Simulation summary

With rev-vdW-DF2, we obtain for SiH2 adsorbate on delta-Ni2Si(100) indexed with b < a < c, Ni termination, precovered with Si at 13.4 nm⁻² (cell cross-section 1.05 nm^2) a shortest adsorbate-surface Si-Si bond length of 2.39 angstrom and a d(Si–H) in the adsorbate of 1.50 angstrom.
With r2SCAN on HSE06 geometries, we obtain for a W-for-Hf substitution neighboring a Zr-for-Hf substitution in monoclinic hafnium oxide (P2_1/c) (charge 0, spin 1, about C1 symmetry, nucleus: Hf with 7 O at 2.04 to 2.25 Å, 3.42 Å from the atom with the most spin) (remark: hardly checked against measurements for such a metal; the isotropic part lacks core polarization) a ¹⁷⁷Hf Fermi contact hyperfine interaction of 8.21 MHz and a ¹⁷⁷Hf anisotropic hyperfine parameter b (A∥ = a + 2b) of 0.24 MHz.
Calculations on a 4-atom Mn cluster on the bare TiC(100) surface (no reaction with the surface) with r2SCAN+rVV10 (remark: this method missed its lab check) yield an energy of the heaped or upright form relative to the flat-lying form of 1.00 eV.
With DFT-PBEsol, we obtain for In-doped BaZrO3 perovskite with 1 In on Zr sites and 1 interstitial hydrogen per 8 f.u. (lowest-energy configuration found, zero stress, space group Pm, pseudocubic axes a ≤ b ≤ c, single-domain response at 0 K and constant strain) (remark: the same calculation in r2SCAN+rVV10 missed its lab check) a Tr(ε_static)/3 of 46.5, a total (electronic + ionic) dielectric constant along a of 43.0, a zero-frequency dielectric constant for E ∥ b of 54.6 and a c-axis static κ of 41.8.
With DFT-r2SCAN, we obtain for interstitial Li in amorphous Ta75Si25 (relaxed from the largest voids, site-averaged) (remark: a learned potential made the glass) a Bader charge of Li at rest of 0.78 e, a volume assigned to lithium at rest by Bader partitioning of the charge density of 2.5 Å^3, a local magnetic moment of Li in the relaxed position of 0 μB and a nearest-neighbor distance of Li in the relaxed structure of 2.27 angstrom.
With HSE06 on r2SCAN geometries, we obtain for MgZnO2 (Pmc21) with Al on 12.5% of the Mg sites (2.6×10²¹ cm⁻³) (ordered alloy, periodic array of neutral dopants, at the undoped r2SCAN lattice, no spin-orbit coupling) (remark: not checked against measurements) a zone-folding-corrected Fermi velocity ratio v_F(doped)/v_F(undoped band) of 1.05, a fraction of spectral weight remaining in the unfolded band at the Fermi surface (FS) of 98 %, a contribution of aluminum orbitals to the band on the Fermi surface (FS) of 1.7 % and a projected weight of the undoped band on the atom to be replaced, at the Fermi surface of 1.1 %.
Calculations on the gas-phase dissociation Zr(NMe2)3(SMe) → Zr(NMe2)2(SMe) + NMe2 with r2SCAN-D4//ωB97X-D3(BJ) (remark: not checked against measurements) yield a bond dissociation energy D_0 of 3.60 eV.
With RPBE//rev-vdW-DF2, we obtain for the reaction NiCp(NO)* → Ni(Cp)* + NO* on Ni/Si-terminated NiSi(111) precovered with 2.6 Si per nm² (cell cross-section 1.16 nm^2) an apparent activation energy relative to the gas-phase reactant of -0.23 eV and a change in apparent activation energy relative to the clean surface, both measured from the gas phase of 0.78 eV.
Calculations on the gas-phase formation of HfH3(CH3O) and SiH3OCH3 from HfH2(CH3O)2 and SiH4 via ligand exchange with r2SCAN-D4//ωB97X-D3(BJ) (remark: not checked against measurements; the saddle lies below the separated products) yield a ΔH‡(298 K) relative to separated reactants on the singlet surface of 51.8 kJ mol⁻¹.
Calculations on the gas-phase protolysis SiH(N(CH3)2)3 + CH3SH → SiH(N(CH3)2)2(SCH3) + HN(CH3)2 with transition-state theory with Eckart tunneling on r2SCAN-D4//ωB97X-D3(BJ) (remark: the same calculation in ωB97M-V missed its lab check on rates; part of the path wasn't followed, so the barrier may be higher) yield a log₁₀[k_∞(100 °C)/(cm³ molec⁻¹ s⁻¹)] of -24.6, a log₁₀[k_∞(200 °C)/(cm³ molec⁻¹ s⁻¹)] of -22.7, a log₁₀[k_∞(300 °C)/(cm³ molec⁻¹ s⁻¹)] of -21.4 and a log₁₀[k_∞(400 °C)/(cm³ molec⁻¹ s⁻¹)] of -20.4.
Calculations on a Ga vacancy near the interface of pseudomorphic Al0.25Ga0.75N on GaN(0001) (1.6 Å into the GaN from interface 2, the N face, (000-1), of GaN against Al0.25Ga0.75N, at a site bonded to 4 N, Fermi level at the VBM of GaN, against α-Ga) with DFT-HSE06 (remark: one site in one model; a hybrid's energy for a metal is a doubtful reference; not checked against measurements) yield a formation energy of the defect with charge q = 0 of 7.89 eV, a formation energy of the defect with charge q = -1 of 9.22 eV, a formation energy of the defect with charge q = -2 of 11.03 eV and a formation energy of the defect with charge q = -3 of 13.26 eV.
With DFT-r2SCAN, we obtain for Pca2₁ HfO2 with 6.25% Gd on cation sites, compensated by vacancies on 1.56% of O sites ((111)-oriented film at 0% epitaxial strain, biaxial, one Hf30Gd2O63 special quasirandom structure, uniform switching through the Pbcm phase, oxygen ions passing through the cation planes) (remark: not checked against measurements) a ferroelectric switching energy barrier of 171.5 meV per formula unit, an energy of the polarization-reversed state with respect to the starting state, for a fixed dopant arrangement of 4.0 meV per formula unit and a half the switched polarization along c of 68.2 μC/cm2.
Calculations on an O atom (neighbours In at 2.05 Å (which has 4 O), In at 2.16 Å (5 O), In at 2.31 Å (6 O), In at 2.35 Å (6 O); 2.18 Å from the defect) at an O vacancy (charge +2; the missing O was bonded to 3 In and 1 Ga; nearest metals In at 2.4 Å, In at 2.4 Å, Ga at 2.5 Å, In at 2.6 Å and Ga at 3.1 Å) in amorphous indium gallium oxide with an atomic In:Ga ratio of 1:1 with LAK with a full core hole on r2SCAN geometries (remark: such values missed their lab check; a learned potential made the glass; includes a lasting rearrangement of the glass) yield a shift in the O K-edge absorption threshold with respect to the same atom without the defect of 0.15 eV and an O K-edge NEXAFS centroid shift referenced to the same atom without the defect of -0.50 eV.
With HSE06 on r2SCAN geometries, we obtain for an H atom (neighbours Zn at 1.66 Å (which has 3 O), Zn at 1.73 Å (3 O); nearest O at 2.51 and 2.57 Å; H at 2.29 Å) at an O vacancy holding two H (charge 0; as two H on metals; the missing O was bonded to 2 In and 2 Zn; nearest metals In at 2.1 Å, Zn at 2.3 Å, In at 2.4 Å, Zn at 2.6 Å and Zn at 3.7 Å) in a-InGaZnO (In:Ga:Zn = 5:1:3) (remark: such values missed their lab check, which had only other elements; a learned potential made the glass; the sign means little, as η is near 1) a ²H quadrupole coupling C_Q (eQV_zz/h) of 0.045 MHz and a η_Q of 0.98.
Calculations on N on P's site next to a vacancy of P in zinc-blende InP (F-43m) (charge 0, spin 1/2, about C1 symmetry, nucleus: P with 4 In at 2.54 to 2.63 Å, 6.3 Å from the atom with the most spin) with DFT-HSE06 (remark: this charge is never the stable one; the isotropic part lacks core polarization) yield an isotropic ³¹P hyperfine coupling constant of 59.9 MHz and an axial hyperfine parameter b of phosphorus-31 (with A∥ = a + 2b) of 2.53 MHz.
Calculations on one CO molecule in non-crystalline As2Se3 (at the migration bottleneck of one glass model, centred 2.23 Å from the nearest atom before gas insertion, tightest contact 3.00 Å from guest C to host Se) with rev-vdW-DF2 on r2SCAN+rVV10 geometries (remark: not checked against measurements; a learned potential made the glass; a lower path may be missing) yield a permeation activation energy E_P (maximum along the most favorable pathway through the glass, measured from the free gas) of 0.74 eV and an E_a for diffusion (highest transition state on the easiest route through the glass vs. the most stable site) of 0.83 eV.
With ωB97X-D3(BJ), we obtain for the product complex of the gas-phase abstraction Rh(MeCp)(chd) + O → Rh(cyclo[C(CH2)CHCHCHCH])(chd) + OH (triplet; chd: 1,3-cyclohexadiene) a C–H separation for the bond that undergoes scission in the reaction of 2.99 angstrom, a Mayer bond order of the reaction's scissile C–H bond of 0.00, a distance between the O and H atoms that become bonded in the reaction of 0.96 angstrom and a Mayer bond order for the oxygen–hydrogen bond established in the course of the reaction of 0.96.
Calculations on a Si vacancy near the interface of SiO2 on Si(111) (1.5 Å into the Si from interface 2, at a site bonded to 4 Si, Fermi level at the VBM of Si, against Si) with DFT-r2SCAN (remark: one site in one model; a nearby site is lower; a lower state of another sort isn't counted; not checked against measurements) yield a formation energy of the defect with charge q = -2 of 5.47 eV.
Calculations on an extra Sc atom in organosilicate glass (SiCOH) with one methyl group to each Si (charge +1, Fermi level at mid-gap, mean over cells' lowest sites) with HSE06 on r2SCAN geometries (remark: not checked against measurements; the glass is a bond-switching model) yield a dissolution energy with respect to a free Sc atom of -3.94 eV.
Calculations on an O atom (neighbours Zn at 1.96 Å (which has 4 O), Zn at 1.98 Å (4 O), In at 2.14 Å (5 O), In at 2.46 Å (5 O); 3.73 Å from the defect) at an O vacancy (charge +2; the missing O was bonded to 5 Zn; nearest metals Zn at 2.0 Å, Zn at 2.1 Å, Zn at 2.1 Å, Zn at 2.5 Å and Zn at 2.5 Å) in amorphous indium zinc oxide with an atomic In:Zn ratio of 1:2 (broadened by 1 eV, energy scale aligned to the experimental peak of ZnO) with LAK with a full core hole on r2SCAN geometries (remark: not checked against measurements; a learned potential made the glass; includes a lasting rearrangement of the glass) yield an O K-edge absorption cross section at the 1st of 2 peaks of 0.80 Mb and an O K-edge XAS peak cross-section (peak 2 of 2) of 0.87 Mb.
Calculations on IrO2 (P42/mnm) (rutile-type structure, in shear on (010) along [001], other stresses relaxed) with DFT-r2SCAN yield a linear-elastic shear modulus of 117 GPa.
With rev-vdW-DF2, we obtain for monolayer SnS2 on a polar monolayer of α-In2Se3-type In2Te3 (2×2 on √3×√3 cells, rotated by 30°, the polar layer strained to fit, the polar layer's dipole away from SnS2, which lies on its sixfold side) (remark: not checked against measurements; rough, as the gap is nearly or fully closed) an E_v vs. top-surface vacuum level of -5.581 eV and a conduction band minimum relative to the top vacuum level of -5.518 eV.
Calculations on layered hexagonal AlN (layers constrained to be planar) with 16.7% of all cations replaced by Y, exclusively in alternate basal planes (no external stress, supercell composition Al40Y8N48) with DFT-PBEsol (remark: not checked against measurements) yield a lattice parameter a of 3.419 angstrom and a unit-cell dimension along the c axis of 4.353 angstrom.
Calculations on a Ca-for-Ga substitution neighboring a P-for-N substitution in wurtzite gallium nitride (total magnetic moment 0 μB for q = +3 and 1 μB for q = +2, metastable configuration at q = +2) with HISS (remark: it has rearranged away from the named sites; one charge is never the lowest (negative U); the same atoms are lower as another defect; a lower electronic state was found; such values missed their lab check) yield a Franck–Condon shift d_FC in charge state +3, from the geometry of charge state +2 of 2.05 eV and a Franck–Condon shift d_FC in charge state +2, from the geometry of charge state +3 of 2.31 eV.